[PBE+D3(BJ)] ZrHfSe4 [P-3m1]: E_f = -1.3 eV per atom
[DFT (PBE)] matlockite-type BaFI [P4/nmm], uniaxially strained by -0.75% along [110]: a-axis length = 4.613 Å, lattice parameter c = 8.604 Å, calculated density = 5.137 g/cc, average distance from each atom to its closest neighbor = 3.002 Å, shortest center-to-vertex distance in the Ba coordination polyhedron = 2.704 Å, first-shell Ba bond distance (max.) = 2.704 Å; vs measured: BaFI (P4/nmm): density = 5.45 g/cm³ (Eu-doped); unstrained BaFI (E0_1 type, P4/nmm): a = 4.66, c = 7.95 Å
[MACE-MPA-0 (machine-learned potential)] In2BiLaO6 [R32]: cell volume per atom = 14 Å³/atom
[MACE-MPA-0 (machine-learned potential)] FeCrO3 [R-3]: cell volume per atom = 11 Å³/atom
[DFT (r2SCAN)] CuPt-ordered GaInAs2 [R3m] (remark: without LO-TO splitting): top zone-centre optical mode = 253 cm-1
[DFT (PBEsol)] Pb2HfZrO6 [P4/mmm]: E_f = -2.5 eV per atom
[PBEsol+D3(BJ)] AuF [I4/mmm]: DOS within ~0.2 eV of E_F = 0.989 states/eV per atom, avg. Fermi velocity v_F = 2.038 10⁵ m/s
[DFT (PBE)] TiNbFe4 [P3m1]: E_f = -0.2 eV per atom
[PET-OMAD-S+D3(BJ) (machine-learned potential)] ordered Cs0.5Rb0.5SrCl3 [Amm2], (001) biaxial strain, ε = -1%: cell volume per atom = 30 Å³/atom
[PBE0] Al3B4N7 [Cm], P = 2 GPa: computed E_gap = 4.7 eV
[rev-vdW-DF2] VW3S8 [P-6m2]: total magnetic moment per atom = 0.1 μB per atom
[HSE06@PBE] W2Se3Te [P3m1], +3% biaxial strain in the (0001) plane: computed E_gap = 0.9 eV